Calculated properties

| formula | space group | system | functional | remark | result |
|---|---|---|---|---|---|
| Na1 P1 S3 | Immm, orthorhombic | - | PET-OMAD-S (machine-learned potential) | - | V/N 23 Å^3/atom |
| Ag1 In1 P2 S1 Se5 | P1, triclinic | - | HSE06+D3 | - | calculated E_gap 1.7 eV |
| Mg2 Mo1 O8 Sc2 W1 | C2/m, monoclinic | pressure: 10 GPa | HSE06 | not the ground state | maximum first-shell Mg–neighbour separation r_max 1.940 angstrom; dilatation ΔV/V -5.320 % |
| S3 Se1 Sn4 | P4/mmm, tetragonal | - | PBEsol | without LO-TO splitting | top zone-centre optical mode 194 cm⁻¹ |
| Cs1 H3 Pd1 | P63/mmc, hexagonal | - | r²SCAN | - | V/N 18 Å^3/atom |
| Al1 Ga1 N2 | R3m, rhombohedral | pressure: 6 GPa | HSE06 | - | V/N 11 Å^3/atom |
| In1 Ni6 Ta1 | P4/mmm, tetragonal | - | LDA | - | average DOS within approximately ±0.2 eV of the Fermi level 0.164 states/eV per atom |
| C3 Ta2 Ti1 V3 | P3m1, trigonal | - | r²SCAN | - | V/N 12 Å^3/atom |
| Bi4 Mg1 O8 | P-1, triclinic | - | HSE06 | - | V/N 15 Å^3/atom |
| Hg2 Mg1 S5 Se1 Zn3 | Cm, monoclinic | - | HSE06 | doubtful: it includes the strain energy of another functional's geometry | energy relative to the composition-weighted average of MgZn5S5Se and MgHg5S5Se in their Cm forms 12.89 meV/atom |
| BaHfP2O8 | P-3m1 | - | rMGGAC | doubtful | hole eff. mass (directional harmonic avg.) 2.812 m₀ |
| As1 B6 P2 Sb3 | P3m1, trigonal | - | r2SCAN+D3(BJ) | - | hole eff. mass (directional harmonic avg.) 0.261 m₀ |